Within r2SCAN meta-GGA, AlGa$_{2}$N$_{3}$(100) (Imm2, No. 44) is found to have a surface formation energy of 2.2 J/m². Li$_{5}$S$_{5}$U (C2/m, No. 12) was studied in HSE06, on the structure from r²SCAN, where its optical dielectric constant equals 4.88. Within phonons alone in r²SCAN, at 300 K, Al$_{3}$GeNi$_{5}$Zn (R3m, No. 160) (spin-orbit: if heavy) is found to have a ρ$_{ph}$(300 K) of 10.97 μΩ·cm and an electron MFP at 300 K (r²SCAN, incl. SOC correction if any) of 9.2 nm. InNiSr$_{4}$ (P$\bar{1}$, No. 2) was studied in r2SCAN meta-GGA, where its net spin moment equals 0.0 μB/atom. Al$_{2}$GeO$_{5}$ (C2/c, No. 15) was studied in r2SCAN meta-GGA, where its bulk modulus B equals 236 GPa. Within r2SCAN meta-GGA, MoS$_{3}$Se$_{2}$SnTa$_{2}$Te (P$\bar{1}$, No. 2) is found to have an optical dielectric constant of 14.81, a wavenumber of the softest optical phonon of 28 cm^-1, a highest zone-centre vibrational frequency including the LO shift of 379 cm^-1, a ⟨Z*⟩(Mo) of -3.39 e and a greatest of the three principal refractive indices of 4.07. Within r2SCAN meta-GGA, DyGaZn (Pnma, No. 62) (remark: 4f moments left out) is found to have a largest atomic magnetic moment of 0.04 Bohr magnetons, a μ$_{0M}$ of 0.02 T and an absolute DOS spin polarization at E$_{F}$ of 10 %. The (100) surface of Sr6Ge3N4 (Ccce) was studied in DFT (PBEsol), where its ionisation energy equals 2.8 eV. IrNaSe$_{2}$ (P$\bar{3}$m1, No. 164) was studied in DD-r²SCANH with spin-orbit coupling, where its smallest vertical gap relative to the band gap E$_{g}$, both from DD-r2SCANH equals 0.13 eV. Within HSE06 hybrid DFT, Ba$_{8}$Hf$_{3}$O$_{24}$Zr$_{5}$ (Pm$\bar{3}$m, No. 221) is found to have a theoretical band-gap energy of 4.8 eV. CuAl2-type NiTa$_{2}$ was studied in r2SCAN meta-GGA, where its elastic shear modulus equals 98 GPa and its Young's modulus E equals 258 GPa. Bi$_{2}$La$_{4}$Sb(101) (I$\bar{4}$2d, No. 122) was studied in DFT (PBEsol), where its surface formation energy equals 0.9 J/m².